Calculated properties

A Zn atom (neighbours O at 1.92, 1.96 and 1.98 Å; nearest metal Zn at 2.74 Å; 1.99 Å from the defect) with the most spin in its sphere at an O vacancy (charge +1; the missing O was bonded to 4 Zn; nearest metals Zn at 2.0 Å, Zn at 2.1 Å, Zn at 2.2 Å, Zn at 3.2 Å and Zn at 3.3 Å) in amorphous phase of In-Ga-Zn-O with 1:1:4 cation stoichiometry was studied in HSE06 on r2SCAN geometries (remark: a learned potential made the glass; this form is never the stable one in HSE06), where its l = 0 component of the spin population in the atom's PAW augmentation sphere equals 0.055 electrons, its np↑ − np↓ within the atomic PAW sphere equals 0.056 electrons and its d contribution to the atomic spin moment inside the PAW sphere equals 0.003 electrons. The recoil ejection of Br from the surface of clean Si(100)-p(2×2) buckled-dimer surface after addition of 5.1 HBr per nm² (bromine at the very top of the slab, attached through 1 Br–Si bond, recoiling perpendicularly outward, 0 K, 1.18 nm² cell) was studied in r2SCAN, where its bond length d_Br–Si to the substrate before the impulse equals 2.23 Å and its q(Br) of the kicked atom (Bader partitioning, before recoil) equals -0.66 e. HCHO on an amorphous SiO2 film surface with [OH] = 4.1 nm⁻² (coverage 0.69 per nm², reacted: its O on 1 Si, its C on 1 O, inserted into a surface bond, and in the surface 1 Si-O bond opened) was studied in HSE06-D3//r2SCAN+rVV10 (remark: the same calculation in r2SCAN+rVV10 missed its lab check; one small patch, and a learned potential made the glass; the surface is metastable, as it has a lower form; other products may be lower), where its reactive adsorption energy from the gas (negative if exothermic) equals -1.66 eV. Within HISS, Al on Hf's site next to interstitial H in monoclinic HfO2 (P21/c) (net spin 1 μB at charge +1 and 0 μB at charge 0) (remark: the same atoms are lower as another defect; such values missed their lab check) is found to have a vertical emission energy for radiative electron capture at charge state +1 of 4.20 eV. the reaction Ti(N(CH3)2)4* → Ti(N(CH3)2)3* + N(CH3)2* on Si-terminated C54-TiSi2(111) precovered with 8.8 Si per nm² (1.82 nm² cell) was studied in harmonic transition-state theory on optB88-vdW//rev-vdW-DF2 (remark: the same calculation in rev-vdW-DF2 missed its lab check on clean surfaces' barriers; the surface itself rearranges; the barrier may be far too high, as the path may not begin at the reactant's lowest pose; the search may have missed a lower arrangement of the layer; DFT didn't follow the whole path), where its lg(k_rev/s⁻¹) at 300 °C, site-normalised, unit coverages equals 4.6. Within rev-vdW-DF2, the surface dissociation step H2(ad) → 2 H(ad) on molybdenum(110) with a pre-existing chlorine coverage of 8.9 atoms per nm² (in-plane cell area 1.12 nm²) (remark: this method missed its lab check on clean surfaces' barriers; it binds differently on the clean surface) is found to have a transition-state destabilisation relative to the clean surface, both energies referenced to the gas (positive = less stable) of 0.86 eV. Within a collision-limit estimate on ωB97M-V//PBE0-D3(BJ), the gas-phase reaction SiH3(NiPr2) → SiH3 + NiPr2 (remark: not checked against measurements) is found to have a log₁₀ of the upper-bound high-pressure-limit rate coefficient in s⁻¹ at 200 °C of -22.0, a log₁₀ of the upper-bound high-pressure-limit rate coefficient in s⁻¹ at 300 °C of -14.9 and a log₁₀ of the upper-bound high-pressure-limit rate coefficient in s⁻¹ at 400 °C of -9.9. The point defect v_O in ordered Hf0.5Zr0.5O2 (Pc) (polar orthorhombic phase, Hf and Zr in alternate (001) planes, charge -1, spin 1/2, on the O site with 2 Hf and 2 Zr at a mean 2.19 Å, about C1 symmetry, nucleus: Zr with 6 O at 2.10 to 2.26 Å, 3.33 Å from the atom with the most spin) was studied in PBEsol on HSE06 geometries, where its Voronoi spin population of the atom equals 0.204 electrons. Within CCSD(T)//ωB97X-D3(BJ), the gas-phase dissociative ionization e⁻ + Hmmp → CH3OCH2C(CH3)OH⁺ + CH3 + 2 e⁻ (parent molecule: 1-methoxy-2-methyl-2-propanol) is found to have a thermochemical threshold Eth(0 K) of 9.63 eV. Within ωB97M-V//ωB97X-D3(BJ), gaseous Co(SiCl3)⁺ (quartet, rearranged, cation of: (trichlorosilyl)cobalt) (remark: the doublet is spin-contaminated, so the true gap may differ much; a ground state's spin is unsure) is found to have a doublet-state electronic energy with respect to the quartet state of 0.07 eV. (CH3)3CNH2* → (CH3)3CNH* + H* on W(110) was studied in RPBE//rev-vdW-DF2, where its activation energy (Ea) relative to the adsorbed reactant state equals 0.98 eV and its apparent activation energy relative to the gas-phase reactant equals 0.55 eV. Si on N's site next to a vacancy of N in β-Si3N4 (P63/m) (charge +1, spin 1/2, on the N site with 3 Si at a mean 1.73 Å and the N site with 3 Si at a mean 1.74 Å, about C1 symmetry, nucleus: Si with 4 N at 1.72 to 1.74 Å, 5.93 Å from the atom with the most spin) was studied in DD-PBE0 on HSE06 geometries (remark: the isotropic part lacks core polarization), where its ²⁹Si Fermi contact term equals -22.2 MHz and its b(²⁹Si) (A∥ = a + 2b) equals -1.91 MHz. Within PBE0-D3(BJ)/SMD//B3LYP-D4 with no outer waters, the aqueous conversion of [Cu(C2H8N2)(H2O)3]²⁺ (square pyramidal, doublet, ligand bound by 2 amine N) to [Cu(C2H8N2)(H2O)2]²⁺ (square planar, doublet, ligand bound by 2 amine N) (balanced by liquid water; ligand, in any protonation state: ethylenediamine) (remark: not checked against measurements) is found to have a standard Gibbs energy difference (products − reactants) at 25 °C of 12.0 kJ/mol. Within harmonic transition-state theory on RPBE//rev-vdW-DF2, the reaction star-C4* → CCC* + C* on Ru(10-15) (star-C4: three bare carbon atoms around a fourth) is found to have a log10(k1/s⁻¹), forward step, T = 200 °C of 8.9, a log10(k1/s⁻¹), forward step, T = 300 °C of 9.7, a log10(k1/s⁻¹), forward step, T = 400 °C of 10.2 and a lg(k_rev/s⁻¹) at 300 °C, site-normalised, unit coverages of -0.9. Within ωB97M-V//ωB97X-D3(BJ), the gas-phase electron-impact dissociative ionization e + IrH(PF3)4 → IrH(PF3)3⁺ + PF3 + 2e (remark: not checked against measurements) is found to have a thermochemical threshold Eth(0 K) of 10.11 eV. Within dielectric-dependent range-separated hybrid r2SCAN, Sn at the S site of monolayer SnS in its puckered, phosphorene-type phase (free-standing) (remark: the same atoms are lower as another defect; an unsure charge correction; such values missed their lab check) is found to have a (2+/+) defect level above the top of the valence band of 0.92 eV, a (2+/+) defect level below the bottom of the conduction band of 2.16 eV and a defect level ε(+2/+1) with respect to the vacuum level of -4.75 eV.